Simulation summary

With rev-vdW-DF2, we obtain for GeAsF5 in P1 (remark: doubtful: two programs disagree under rev-vdW-DF2) a m_h* (harmonic average over directions) of 3.101 m₀. With DFT-PBEsol, we obtain for CuAlTeS in P-4 (remark: doubtful) a m_h* (harmonic average over directions) of 0.335 m₀. With r²SCAN+D3(BJ)+SOC, we obtain for a sheet of MgI2 in P3m1 (1 layer) a m_h* (harmonic average over directions) of 0.472 m₀. Calculations on InScAl2O6 in Cm with mBJ yield a m_h* (harmonic average over directions) of 3.986 m₀. Calculations on Sn4TeS7 in Fmm2 with r²SCAN+D3(BJ) yield a m_h* (harmonic average over directions) of 0.960 m₀, a shear modulus (VRH average) of 13.31 GPa, an aggregate Young's modulus Y (VRH) of 34.29 GPa, a ΔE_mix vs. P42/nmc SnS2 and P42/nmc SnTe2 of 11.63 meV/atom and a VRH Poisson's ratio of 0.288. With DFT-r2SCAN, we obtain for K2TeBr4I2 in C2/m a m_h* (harmonic average over directions) of 1.260 m₀. With HSE06+D3(BJ), we obtain for Bi4Te4SO in P2/m a m_h* (harmonic average over directions) of 0.090 m₀. Calculations on Rb2IBrF2 in Cmcm with DFT-r2SCAN yield a m_h* (harmonic average over directions) of 1.652 m₀ and a ΔE_mix vs. I4/mmm RbIF and I4/mmm RbBrF of -16.42 meV/atom. With r²SCAN+D4, we obtain for a sheet of CdBr2 in P63mc (2 layers) (remark: doubtful) a m_h* (harmonic average over directions) of 0.999 m₀. Calculations on HfZrCl8 in P2 with DFT (LDA) (remark: doubtful) yield a m_h* (harmonic average over directions) of 1.817 m₀. Calculations on CdZn2S2Te in P3m1 with DFT-r2SCAN yield a m_h* (harmonic average over directions) of 0.285 m₀. With WC, we obtain for Pb8Se3Te5 in P2/m a m_h* (harmonic average over directions) of 0.117 m₀. With DFT-PBEsol, we obtain for Na4SeS3 in P3m1 (remark: doubtful) a m_h* (harmonic average over directions) of 0.769 m₀. With DFT-PBEsol, we obtain for Al3GaBP5 in Cm a m_h* (harmonic average over directions) of 0.297 m₀, a shear modulus (VRH average) of 55.60 GPa, an aggregate Young's modulus Y (VRH) of 139.6 GPa, a maximum phonon frequency at Γ (simulation cell) of 671.6 cm⁻¹, a ΔE_mix vs. Imm2 Al3B2P5 and Imm2 Al3Ga2P5 of 17.90 meV/atom and a VRH Poisson's ratio of 0.255. With DFT-r2SCAN, we obtain for Sn2SiSe2S2 in Cm (remark: doubtful) a m_h* (harmonic average over directions) of 0.320 m₀. With HSE03, we obtain for K4Pd2H6BrCl in Imm2 (remark: doubtful) a m_h* (harmonic average over directions) of 1.164 m₀.